Within r²SCAN, Zr on Si's site at the perfect 60° dislocation in Si (Fd-3m) (Burgers vector 1/2⟨110⟩, line along ⟨110⟩, glide plane (111), core structure: glide set, with a 5/7 ring and its core atoms paired along the line, one defect per 15.4 Å of line) (remark: this method missed its lab check; the clean dislocation would itself be charged) is found to have a binding energy to the dislocation in charge state 0 (positive = attractive) of 1.69 eV.

Cu in an interstitial site at the Ga core of the sessile vacancy-type Frank partial in GaAs (gallium arsenide) (F-43m, cubic) (b = 1/3⟨111⟩, line direction ⟨110⟩, stacking fault on (111), lowest-energy core structure found, one defect per 16.0 Å of dislocation line) was studied in HSE06 on r²SCAN geometries (remark: the same calculation in r2SCAN missed its lab check in Si; includes the potential of a charged line, which depends on the cell), where its Eb to the dislocation (Eb > 0 attractive), EF − E_VBM = 0.1 eV equals 0.62 eV and its Eb to the dislocation (Eb > 0 attractive), EF − E_VBM = 1.22 eV equals 1.34 eV.

Within HSE06 on r²SCAN geometries, W_Si at the Si core of the vacancy-type Frank partial dislocation in SiC (silicon carbide) (P63mc, hexagonal) (4H polytype, b = 1/4[0001], line direction ⟨11-20⟩, fault plane (0001), lowest-energy core found, one defect every 12.3 Å along the line) (remark: the same calculation in r2SCAN missed its lab check in Si) is found to have an Eb to the dislocation (Eb > 0 attractive), EF − E_VBM = 0.59 eV of 1.25 eV and an Eb to the dislocation (Eb > 0 attractive), EF − E_VBM = 2.27 eV of 2.06 eV.

Within HSE06 on r²SCAN geometries, substitutional Y on the Ga site at a pure-edge threading dislocation (b = a) in GaN (gallium nitride) (P63mc, hexagonal) (Burgers vector 1/3⟨11-20⟩, line along [0001], glide plane (1-100), core structure: 5/7 ring, one defect per 10.4 Å of line) (remark: the same calculation in r2SCAN missed its lab check in Si) is found to have a binding energy to the dislocation in charge state 0 (positive = attractive) of 1.82 eV.